Calculated properties

- reaction CH2OH* → CH2* + OH* on Si/Ti-terminated C54-TiSi2(131) (axes a < b < c): harmonic transition-state theory on RPBE//rev-vdW-DF2 log10 of the forward rate constant in s⁻¹ (200 °C) 9.2, log10 of the forward rate constant in s⁻¹ (300 °C) 9.8, log10 of the forward rate constant in s⁻¹ (400 °C) 10.3, log10 of the backward rate constant in s⁻¹ (300 °C, per site at unit coverages) -5.6
- reaction Rh(acac)* + H* → Rh* + Hacac* on Rh(211), Hacac: acetylacetone (enol), acac: acetylacetonate: harmonic transition-state theory on rev-vdW-DF2 (remark: this method missed its lab check on barriers; the saddle is only one stage's, and another may be higher; DFT didn't follow the whole path) log10 of the forward rate constant in s⁻¹ (200 °C, per site at unit coverages) 3.0, log10 of the forward rate constant in s⁻¹ (300 °C, per site at unit coverages) 4.7, log10 of the forward rate constant in s⁻¹ (400 °C, per site at unit coverages) 6.0, log10 of the backward rate constant in s⁻¹ (300 °C, per site at unit coverages) 8.3
- surface reaction Al(CH3)2Cl_ads → Al(CH3)Cl_ads + CH3_ads over Ni(111): harmonic transition-state theory on r²SCAN+rVV10//rev-vdW-DF2 (remark: the same calculation in rev-vdW-DF2 missed its lab check on barriers; a bond is so stretched that an adsorbate may be little more than its pieces; a pose with a barely broken bond is lower; it probably has a faster way to split) log10 of the forward rate constant in s⁻¹ (200 °C) 12.6, log10 of the forward rate constant in s⁻¹ (300 °C) 12.5, log10 of the forward rate constant in s⁻¹ (400 °C) 12.4
- the reaction BN(C(CH3)(NCH3))(CH3)* → Me-amd* + B* on Ru(0001), Me-amd: N,N'-dimethylacetamidinate: harmonic transition-state theory on rev-vdW-DF2 (remark: this method missed its lab check on barriers) log10 of the forward rate constant in s⁻¹ (200 °C) 1.0, log10 of the forward rate constant in s⁻¹ (300 °C) 3.0, log10 of the forward rate constant in s⁻¹ (400 °C) 4.4, log10 of the backward rate constant in s⁻¹ (300 °C, per site at unit coverages) 8.0
- SiClF3* → SiF3* + Cl* on the Si-terminated tetragonal MoSi2(112) surface: harmonic transition-state theory on optB88-vdW//rev-vdW-DF2 (remark: the same calculation in rev-vdW-DF2 missed its lab check on barriers) log10 of the forward rate constant in s⁻¹ (200 °C) 6.1, log10 of the forward rate constant in s⁻¹ (300 °C) 7.1, log10 of the forward rate constant in s⁻¹ (400 °C) 7.9, log10 of the backward rate constant in s⁻¹ (300 °C, per site at unit coverages) -3.3, log10 of the reaction probability per collision from the gas (300 °C) -5.7
- elementary step RhI(ads) → Rh(ads) + I(ads) on the Si-terminated (011) surface of MnP-type RhSi (axes b < a < c): harmonic transition-state theory on r²SCAN+rVV10//rev-vdW-DF2 (remark: the same calculation in rev-vdW-DF2 missed its lab check on barriers) log10 of the forward rate constant in s⁻¹ (200 °C) 5.9, log10 of the forward rate constant in s⁻¹ (300 °C) 7.2, log10 of the forward rate constant in s⁻¹ (400 °C) 8.1, log10 of the backward rate constant in s⁻¹ (300 °C, per site at unit coverages) 13.1
- surface reaction hfac(ads) + N2H4(ads) → Hhfac(ads) + NH2NH(ads) on Ir(211), Hhfac: hexafluoroacetylacetone (enol), hfac: hexafluoroacetylacetonate: harmonic transition-state theory on optB88-vdW//rev-vdW-DF2 (remark: the same calculation in rev-vdW-DF2 missed its lab check on barriers) log10 of the forward rate constant in s⁻¹ (200 °C, per site at unit coverages) 8.0, log10 of the forward rate constant in s⁻¹ (300 °C, per site at unit coverages) 8.8, log10 of the forward rate constant in s⁻¹ (400 °C, per site at unit coverages) 9.3, log10 of the backward rate constant in s⁻¹ (300 °C, per site at unit coverages) 9.0
- CCHCHCHC* → CHCHC* + CHC* on Al-terminated Al3Ta(110): harmonic transition-state theory on RPBE//rev-vdW-DF2 log10 of the forward rate constant in s⁻¹ (200 °C) -4.7, log10 of the forward rate constant in s⁻¹ (300 °C) -1.6, log10 of the forward rate constant in s⁻¹ (400 °C) 0.6, log10 of the backward rate constant in s⁻¹ (300 °C, per site at unit coverages) 2.1
- scission of surface-bound Hf(NH2)Cl2 into surface-bound HfCl2 and NH2 on the Hf/N termination of HfN(100): harmonic transition-state theory on optB88-vdW//rev-vdW-DF2 (remark: the same calculation in rev-vdW-DF2 missed its lab check on barriers) log10 of the forward rate constant in s⁻¹ (200 °C) 3.5, log10 of the forward rate constant in s⁻¹ (300 °C) 5.2, log10 of the forward rate constant in s⁻¹ (400 °C) 6.3
- surface reaction CHC(ads) → CH(ads) + C(ads) on aluminum-terminated γ-TiAl(110): harmonic transition-state theory on rev-vdW-DF2 (remark: this method missed its lab check on barriers) log10 of the forward rate constant in s⁻¹ (200 °C) 4.2, log10 of the forward rate constant in s⁻¹ (300 °C) 5.8, log10 of the forward rate constant in s⁻¹ (400 °C) 6.9, log10 of the backward rate constant in s⁻¹ (300 °C, per site at unit coverages) 3.9
- MoNCl2* + H* → MoNCl* + HCl* on the Mo/N-terminated β-Mo2N(001) surface: harmonic transition-state theory on r²SCAN+rVV10//rev-vdW-DF2 (remark: the same calculation in rev-vdW-DF2 missed its lab check on barriers; probably too high; no saddle, and the path may rise further) log10 of the forward rate constant in s⁻¹ (200 °C, per site at unit coverages) -11.8, log10 of the forward rate constant in s⁻¹ (300 °C, per site at unit coverages) -7.1, log10 of the forward rate constant in s⁻¹ (400 °C, per site at unit coverages) -3.8, log10 of the backward rate constant in s⁻¹ (300 °C, per site at unit coverages) 8.1
- C2H4(ads) → 2 CH2(ads) on NiSi2(111) with Si termination: harmonic transition-state theory on optB88-vdW//rev-vdW-DF2 (remark: the same calculation in rev-vdW-DF2 missed its lab check on barriers; the barrier may be too low, as DFT didn't follow the whole path) log10 of the forward rate constant in s⁻¹ (200 °C) -4.4, log10 of the forward rate constant in s⁻¹ (300 °C) -1.3, log10 of the forward rate constant in s⁻¹ (400 °C) 0.8, log10 of the backward rate constant in s⁻¹ (300 °C, per site at unit coverages) 6.1, log10 of the reaction probability per collision from the gas (300 °C) -8.6
- reaction Ir(acac)(CO)* → Ir(acac)* + CO* on Si-terminated IrSi(011) (axes b < a < c), acac: acetylacetonate: harmonic transition-state theory on optB88-vdW//rev-vdW-DF2 (remark: the same calculation in rev-vdW-DF2 missed its lab check on barriers; the barrier may be far too high, as the path may not begin at the reactant's lowest pose) log10 of the forward rate constant in s⁻¹ (200 °C) -3.6, log10 of the forward rate constant in s⁻¹ (300 °C) -0.4, log10 of the forward rate constant in s⁻¹ (400 °C) 1.8, log10 of the backward rate constant in s⁻¹ (300 °C, per site at unit coverages) 5.8
- the reaction Al(CH3)* → Al* + CH3* on Mo(110): harmonic transition-state theory on r²SCAN+rVV10//rev-vdW-DF2 (remark: the same calculation in rev-vdW-DF2 missed its lab check on barriers; the saddle is mainly another motion than the bond's breaking) log10 of the forward rate constant in s⁻¹ (200 °C) 4.3, log10 of the forward rate constant in s⁻¹ (300 °C) 5.5, log10 of the forward rate constant in s⁻¹ (400 °C) 6.3, log10 of the backward rate constant in s⁻¹ (300 °C, per site at unit coverages) 5.8
- reaction ZrCl2* → ZrCl* + Cl* on Si-terminated ZrSi2(021) (axes c < a < b): harmonic transition-state theory on optB88-vdW//rev-vdW-DF2 (remark: the same calculation in rev-vdW-DF2 missed its lab check on barriers; the barrier may be too low, as DFT didn't follow the whole path) log10 of the forward rate constant in s⁻¹ (200 °C) 3.8, log10 of the forward rate constant in s⁻¹ (300 °C) 5.4, log10 of the forward rate constant in s⁻¹ (400 °C) 6.5, log10 of the backward rate constant in s⁻¹ (300 °C, per site at unit coverages) 6.2
- reaction Ta(N(CH3)2)4N* → Ta(N(CH3)2)4* + N* on N-terminated ε-TaN(10-11): harmonic transition-state theory on RPBE//rev-vdW-DF2 (remark: the saddle has no imaginary mode on a rigid slab; the barrier may be too low, as DFT didn't follow the whole path) log10 of the forward rate constant in s⁻¹ (200 °C) 0.1, log10 of the forward rate constant in s⁻¹ (300 °C) 2.3, log10 of the forward rate constant in s⁻¹ (400 °C) 3.9, log10 of the backward rate constant in s⁻¹ (300 °C, per site at unit coverages) 5.6